- Si (silicon), B–Fe complex (B(Si)–Fe(i)), net spin 4 μB at charge +1 and 3 μB at charge 0: HISS mass-weighted displacement ΔQ between charge states +1 and 0 1.17 amu^½ Å, max. atomic displacement, +1/0 0.09 Å
- 4H-silicon carbide, B–Mg complex (B(C)–Mg(Si)), on the quasi-cubic site of C and the quasi-cubic site of Si, net spin 0 μB at charge -1 and 1 μB at charge -2, in a metastable form at charge -1: DD-r2SCAN mass-weighted displacement ΔQ between charge states -1 and -2 0.81 amu^½ Å, max. atomic displacement, -1/-2 0.13 Å
- baddeleyite-type hafnium oxide, Sn–Ta complex (Sn(Hf)–Ta(Hf)), net spin 0 μB at charge +1 and 1 μB at charge 0, in a metastable form at charge 0: DD-r2SCAN (remark: one charge is never the lowest (negative U)) mass-weighted displacement ΔQ between charge states +1 and 0 1.76 amu^½ Å, max. atomic displacement, +1/0 0.17 Å